orthorhombic LuSi [Cmcm], Lu excess of 0.2 at.% by PBEsol + dilute-defect thermodynamics (remark: the same calculation in r2SCAN missed its lab check on diffusion in compounds) => effective activation energy at 300 °C of diffusion by the Lu vacancy, formation plus migration (along b) 6.96 eV, effective activation energy at 300 °C of diffusion by the Lu interstitial, formation plus migration (along b) 6.33 eV, effective activation energy at 300 °C of diffusion by the Si interstitial, formation plus migration (along b) 6.49 eV
second intermediate in the aqueous cleavage of the Si-O bond of Si(OSiH3)(OH)2-OSiH3 (a cluster model of SiO2) by water (helped by acetic acid), 3 further explicit waters, etchant at 1 mol/L, associative path; at this point: adduct by ωB97M-V/SMD//B3LYP-D4 => Si-O Wiberg bond order (bond to the leaving group) 0.53, intrinsic atomic orbital charge on the central Si 1.86 e, intrinsic atomic orbital charge on the leaving O -1.01 e
aqueous conversion of [Ga(C4H4O4)(H2O)5]⁺ (octahedral, singlet, ligand bound by 1 carboxyl O) to [Ga(C4H5O4)(OH)(H2O)4]⁺ (octahedral, singlet, ligand bound by 1 carboxyl O, protonated at carboxyl O), balanced by liquid water; ligand, in any protonation state: succinate by ωB97M-V/SMD//B3LYP-D4 with no outer waters (remark: not checked against measurements) => standard Gibbs energy change at 25 °C -10.7 kJ/mol
a-InGaZnO4 obtained at a quenching rate of 270 K ps⁻¹, O atom (bonded to 2 In and 2 Zn; 3.24 Å from the defect) at interstitial H (charge -1; as H on metal; nearest metals Ga at 1.5 Å, Zn at 2.5 Å, In at 2.6 Å, Zn at 2.9 Å and In at 3.3 Å) by LAK on r²SCAN geometries (remark: such values missed their lab check; a learned potential made the glass; usually not the lowest form at this charge; the sign means little, as η is near 1) => quadrupole coupling C_Q of ¹⁷O -1.93 MHz
gas-phase reaction CH3CH2OH + Si(NH2)4 → NH3 + Si(NH2)3(OCH2CH3), second reactant: a molecular model of an amino group; surface modeled: silicon nitride by PBE0-D3(BJ)//ωB97X-D3(BJ) (remark: not checked against measurements) => reaction enthalpy at 298 K -45.2 kJ/mol
V_O near the Al2O3/Al0.25Ga0.75N(0001) interface, Al2O3/Al0.25Ga0.75N interface #1 (Ga-polar, (0001)), 2.7 Å on the amorphous Al2O3 side, bonded to 4 Al by HSE06 (remark: one site in one model) => net spin moment (charge state +1) 1 μB, shortest distance across the vacancy, Al-Al (charge state +1) 2.61 Å, largest Hirshfeld spin of one atom, on Al (charge state +1) 0.22 μB
β-phase Si3N4(0001) with surface group densities of 6.0 nm⁻² (NH2) and 6.0 nm⁻² (NH), reaction N-H* + N-SiHCl2* → (N)2SiHCl* + HCl (later ligand exchange; following N-H* + SiHCl3 → N-SiHCl2* + HCl; the grafted Si is bonded to one NH of the surface), 1.50 nm² simulation cell by HSE06-D3(BJ)//r²SCAN+rVV10 (remark: not checked against measurements) => reaction energy (to the separated products) 1.81 eV, reaction energy (to the separated products, at the best site found) 1.09 eV, reaction energy (to the adsorbed products, before desorption) 0.85 eV, desorption energy of the gaseous product 0.96 eV
C atom at an interstitial site inside a suspended 2H-MoS2 monolayer by HSE06 (remark: the same atoms are lower as another defect; a charge is only barely stable; such values missed their lab check) => transition level above valence band (+2/+1) 0.33 eV, transition level below conduction band (+2/+1) 1.89 eV, transition level relative to the vacuum level (+2/+1) -6.05 eV, transition level above valence band (+1/0) 0.36 eV, transition level below conduction band (+1/0) 1.86 eV, transition level relative to the vacuum level (+1/0) -6.02 eV
Cl substituting for Mo at the coincidence interface of tetragonal MoSi2(110) with N-terminated wurtzite AlN(000-1), one solute atom per 0.71 nm², matched at 4:9 surface cells, rotated by 0.1°, AlN strained by -2.8% and -3.1% by PBEsol (remark: the same calculation in r2SCAN missed its lab check; an idealized interface, with no sites tried inside the AlN; the conductor would break within itself first; the fracture surfaces are metastable; includes a transfer of charge that parted faces wouldn't have) => Rice-Wang change in the work of separation per solute atom (negative if embrittling) (solute on the AlN fracture surface) -3.31 eV
M-phase (P21/c) HfO2 (110) film with 8 layers of metal ions and vacuum on both sides, after in-plane lattice relaxation, areas referred to the as-cut slab, bare surfaces by LDA on r²SCAN+rVV10 geometries (remark: not checked against measurements) => surface energy (mean of both faces) 1.70 J/m², energy relative to the bulk monoclinic (P21/c) phase 501.0 meV per cation, magnitude of the difference between its faces' vacuum levels 0.01 eV
gaseous OsH2⁺, quartet, cation of: osmium dihydride by ωB97X-D3(BJ) => Hirshfeld charge on the Os atom 0.82 e, Hirshfeld charge on each H atom 0.09 e, Hirshfeld spin population on the Os atom 2.98, Hirshfeld spin population on each H atom 0.01
tetragonal ZrO2 [P42/nmc], Pt replacing Zr (PtZr) by DD-RSH-CAM (remark: spin-orbit coupling matters here, and is left out; less sure for a partly filled d or f shell; a charge may not be stable) => transition level above valence band (+5/+4) 1.43 eV, transition level below conduction band (+5/+4) 5.24 eV, transition level above valence band (+4/+3) 1.46 eV, transition level below conduction band (+4/+3) 5.21 eV
gaseous WCl5(OMe2), name: pentachloro(dimethyl ether)tungsten by binary-encounter-Bethe (BEB) theory on Hartree-Fock orbitals with an ωB97M-V threshold (remark: not checked against measurements; its ionization threshold is unsure; Hartree-Fock's electronic state may differ from DFT's) => total electron-impact ionization cross section at 70 eV 25.7 Å², total electron-impact ionization cross section at 100 eV 25.1 Å², total electron-impact ionization cross section at 200 eV 19.9 Å², total electron-impact ionization cross section at 500 eV 11.7 Å², total electron-impact ionization cross section at 1000 eV 7.06 Å²
gas-phase dissociative electron attachment e⁻ + Ti(OMe)2 → Ti(OMe) + OCH3⁻ by r²SCAN-D4//ωB97X-D3(BJ) (remark: not checked against measurements; a ground state's spin is unsure) => thermochemical threshold energy at 0 K 3.45 eV
gas-phase reaction MoH2Cp2 + Si(OH)2(OSiH3)2 → MoH(OSi(OH)(OSiH3)2)Cp2 + H2, second reactant: a molecular model of a geminal silanol; surface modeled: silica by ωB97M-V//ωB97X-D3(BJ) (remark: not checked against measurements) => reaction enthalpy at 298 K -13.3 kJ/mol, Gibbs energy of reaction at 100 °C and 1 bar 19.9 kJ/mol, Gibbs energy of reaction at 200 °C and 1 bar 28.9 kJ/mol, Gibbs energy of reaction at 300 °C and 1 bar 37.6 kJ/mol, Gibbs energy of reaction at 400 °C and 1 bar 46.2 kJ/mol
AlH2Cp adsorbed on Al-terminated γ-TiAl(110) by RPBE//rev-vdW-DF2 (remark: the same calculation in rev-vdW-DF2 missed its lab check on binding energies; a bond is so stretched that an adsorbate may be little more than its pieces; some starts fell apart, so it may be short-lived) => harmonic free energy of adsorption at 10 Pa (200 °C) 0.04 eV, harmonic free energy of adsorption at 10 Pa (300 °C) 0.31 eV, harmonic free energy of adsorption at 10 Pa (400 °C) 0.58 eV
wurtzite AlN co-doped with Zn (16.7% of cation sites) and Hf (16.7% of cation sites), (0001) film, εxx = εyy = -3%, single SQS cell (Al32Zn8Hf8N48), single ferroelectric domain by LDA (remark: not checked against measurements) => piezoelectric constant e33 1.58 C/m², piezoelectric constant e31 -0.78 C/m², piezoelectric constant e15 -0.59 C/m², piezoelectric constant e31,f of a clamped film -1.43 C/m²
cubic OsAl [Pm-3m], interstitial C (C(i)), most stable position, C coordination: 2 Al + 4 Os, C precursor: CH4, by-product: H2 by r²SCAN+rVV10 on rescaled r²SCAN geometries (remark: not checked against measurements) => solution energy (without zero-point energy) 2.80 eV, solution energy (with zero-point energy from r2SCAN) 2.25 eV
substitutional Cr on the Zr site in freestanding 1T-ZrS2 monolayer by rev-vdW-DF2 (remark: a shallow level, mostly set by the cell's size; depends on the cell's size; one charge is never the lowest in HSE06 (negative U); such values missed their lab check) => transition level above valence band (0/-1) 0.22 eV, transition level below conduction band (0/-1) 0.92 eV, transition level relative to the vacuum level (0/-1) -6.38 eV
O vacancy in the near-interface region of crystalline monoclinic HfO2(001) on amorphous SiO2, depth 5.9 Å into m-HfO2 measured from interface 1, 3 Hf neighbours by r2SCAN (remark: one site in one model; shallow levels aren't counted) => stable charge with the Fermi level at the VBM of monoclinic HfO2 2 e, stable charge with the Fermi level at the CBM of monoclinic HfO2 -1 e
gas-phase dissociative ionization e⁻ + SiH3(NHtBu) → SiH3⁺ + NHtBu + 2 e⁻ by CCSD(T)//ωB97X-D3(BJ) (remark: not checked against measurements) => thermochemical threshold energy at 0 K 12.21 eV
gaseous NbBr3 by PBE0-D3(BJ) => shortest Nb-Br distance (centre to ligand) 2.407 Å, longest Nb-Br distance (centre to ligand) 2.426 Å, intrinsic atomic orbital charge on the central Nb 0.92 e, Bader charge on the central Nb 1.59 e
t-HfO2:Sc (P42/nmc) with 6.25% Sc on the cation sublattice and 1.56% charge-compensating V_O on the O sublattice, lattice-matched to the polar phase's (111) plane under -1% biaxial strain, own minimum-energy orientation, cation disorder from a single Hf30Sc2O63 SQS by r2SCAN (remark: not checked against measurements; the tetragonal cell is distorted, and is tetragonal only on average) => mean optical permittivity 4.68
the gas-phase dissociative electron attachment e⁻ + PbOF → PbF + O⁻ by r²SCAN-D4//ωB97X-D3(BJ) (remark: not checked against measurements) => thermochemical threshold energy at 0 K 1.41 eV